First-principles data

Within r2SCAN, La2Te4O11 [#15] (temp. 300 K) is found to have a lattice thermal conductivity (a) of 2.0 W/(m K), a lattice thermal conductivity (b) of 1.4 W/(m K) and a lattice thermal conductivity (c) of 1.6 W/(m K).
Within r2SCAN+rVV10, AgAuGa2Te4 (silver gold gallium telluride) [#82] (temp. 300 K) is found to have a median free path (heat carriers) of 6.8 nm, a median speed (heat carriers) of 1.3 km/s and a median lifetime (heat carriers) of 5.4 ps.
KLiSO4 [#173] was studied in r2SCAN (remark: signs depend on the cell's orientation), where its electrons' part of the Pockels coefficient (r33) equals -0.60 pm/V, its electrons' part of the Pockels coefficient (r51) equals 0.38 pm/V, its electrons' part of the Pockels coefficient (r13) equals 0.38 pm/V and its electrons' part of the Pockels coefficient (r41) equals 0.00 pm/V.
Within r2SCAN, MgRh2SnO6 (magnesium rhodium tin oxide) [#146] is found to have a rms displacement at 298 K (O, c) of 0.069 Å and a rms displacement at 298 K (O, perpendicular to c) of 0.065 Å.